Calculated properties

Experimentally, BaS (NaCl type, Fm-3m) at ambient pressure has a smallest direct gap of 3.94 eV (single crystal, 2 K, direct gap at X point). Within DFT-HSE06, rock-salt BaS (Fm-3m) (at 2 GPa) is found to have a calculated smallest direct gap of 3.260 eV.
Al$_{2}$GaP$_{3}$ (Cc) was studied in DFT-r2SCAN, where its calculated smallest direct gap equals 2.282 eV.
B$_{2}$CS (R3m) was studied in PBE0@PBE, where its calculated smallest direct gap equals 4.717 eV.
Within DFT-PBEsol, HfGe$_{3}$O$_{8}$ (C2/m) is found to have a calculated smallest direct gap of 1.841 eV.
GeSiC$_{2}$ (I$\bar{4}$2d) was studied in DFT-PBE, where its calculated smallest direct gap equals 1.546 eV.
CuAuCsCl$_{3}$ (Ama2) (+1.6% uniaxial deformation along [100]) was studied in r2SCAN+D4, where its calculated smallest direct gap equals 1.335 eV.
NbTaO$_{5}$ (Pm) was studied in HSE06@PBE, where its calculated smallest direct gap equals 4.277 eV.
HfSSe (P2/m) (under biaxial strain of +3% in the (100) plane) was studied in GW (G₀W₀@LDA), where its calculated smallest direct gap equals 1.376 eV.